* isolated Na⁰–P⁰ atom pair, lowest-energy spin-unrestricted solution found: scalar-relativistic PBE0 (remark: unlike r2SCAN's) 2M_S at R = 0.15 Å 0.00
* non-crystalline SiO2 with 4.1 surface OH groups per square nanometer, bis(diethylamino)silane adsorbed on a full inhibitor layer of (dimethylamino)trimethylsilane (bound by SiMe3(NMe2) + H* → SiC3H9* + C2H7N; 2.8 per nm²), less one molecule per cell,, 1.45 nm² supercell: transition-state theory on ωB97M-V//r2SCAN+rVV10 (remark: not checked against measurements; one patch of a glass that a learned potential made; the slab has a lower form; with estimated vibrations) log10 of the molecular desorption rate constant in s⁻¹ at 150 °C 10.5, log10 of the molecular desorption rate constant in s⁻¹ at 250 °C 12.1
* a-In–Ga–Zn–O with cation ratio In:Ga:Zn = 1:3:2, O atom (bonded to 1 In, 1 Ga and 1 Zn; 3.56 Å from the defect) at an O vacancy holding one H (charge -1; as H on metal; the missing O was bonded to 2 In, 1 Ga and 1 Zn; nearest metals In at 2.0 Å, In at 2.2 Å, Ga at 2.2 Å, Zn at 2.3 Å and Ga at 3.5 Å): LAK on r2SCAN geometries (remark: such values missed their lab check; a learned potential made the glass; metals trap two of the electrons, and in HSE06 such forms are almost never as stable as charge +1) ¹⁷O quadrupole coupling C_Q (eQV_zz/h) 4.84 MHz
* substitutional P at the Ir site of the Σ5 (310)[001] symmetric tilt grain boundary in CsCl-type IrAl, Γ = 1/0.85 atoms/nm²: DFT (r2SCAN) (remark: not checked against measurements; the solute relaxes over 1 Å off that site) energy change on moving the solute from a substitutional site in bulk IrAl to the most stable segregation site -2.31 eV
* two-layer stack of ZrSe2 over GaSe in parallel orientation with interlayer slip from AbbA BcA to AbbA CaB, stacking written from the bottom layer up, anion sites capitalized, lattice mismatch fully accommodated by strain: optB86b-vdW (remark: not checked against measurements) a 3.768 Å, change in electrostatic potential difference across the slab (vacuum above minus vacuum below) 116.3 mV, reversible 2D polarisation P_⊥ (half the absolute change in perpendicular dipole moment per unit area) 0.515 pC/m
* CH3C(CH2)(CH3)N(ads) → CH3C(CH)(CH3)N(ads) + H(ads) on hexagonal MoSi2(10-11) (Si termination): harmonic transition-state theory on optB88-vdW//rev-vdW-DF2 (remark: the same calculation in rev-vdW-DF2 missed its lab check on barriers) log10 k_f(200 °C) in s⁻¹ 2.5, log10 k_f(300 °C) in s⁻¹ 4.3, log10 k_f(400 °C) in s⁻¹ 5.7, log10 of the site-normalized backward rate constant in s⁻¹ at unit coverages, 300 °C 1.8
* a-In–Ga–Zn–O with cation ratio In:Ga:Zn = 3:2:1, In atom (bonded to 6 O; 3.52 Å from the defect) at interstitial H (charge -1; as a hydroxyl; nearest metals Ga at 2.4 Å, Zn at 2.6 Å, In at 2.7 Å, Ga at 2.8 Å and In at 2.9 Å): LAK on r2SCAN geometries (remark: such values missed their lab check, which had only other elements; a learned potential made the glass; it may ionize in a larger cell; metals trap two of the electrons, and in HSE06 such forms are almost never as stable as charge +1; the sign means little, as η is near 1) ¹¹⁵In C_Q -273 MHz
* 4H-structured PbSnO3, P31c, stress-free: r2SCAN+rVV10 (remark: not checked against measurements; the 4H hexagonal cell's phonons weren't tested) min(a, b, c) 5.848 Å, intermediate lattice parameter 5.848 Å, longest cell parameter 10.031 Å, V_cell/Z 74.26 Å³, maximum atomic displacement from ideal positions 1.13 Å